Pd₃MnTe₄ [#164]
functional: r2SCAN
net moment: 0.51 μB per atom

CsMo2I2Br5 [I41/amd]
functional: r2SCAN+U+rVV10
net moment: 0.00 μB per atom

Ba4Fe6O13 [I-43m]
functional: r2SCAN+U
net moment: 0.00 μB per atom

ZrCu2P2 [P-3m1]
functional: r2SCAN
net moment: 0.00 μB per atom

BiYSe₃ [#62]
functional: r2SCAN+rVV10
net moment: 0.00 μB per atom

cesium lead chloride (CsPbCl₃) [#2]
functional: r2SCAN+rVV10
net moment: 0.00 μB per atom

KCo2F6 [Cm]
functional: r2SCAN+U
net moment: 0.11 μB per atom

Fe₃Ni₃O₈ [#44]
functional: r2SCAN+U
net moment: 0.43 μB per atom

SnSr₂Na₃KAs₄ [#185]
functional: r2SCAN+rVV10
net moment: 0.00 μB per atom

UB12 [P-3m1]
functional: PBE
net moment: 0.00 μB per atom

Fe₄NiCuO₈ [#12]
functional: r2SCAN+U
net moment: 0.21 μB per atom

Lu2MnPt2 [Cmmm]
functional: r2SCAN
net moment: 0.00 μB per atom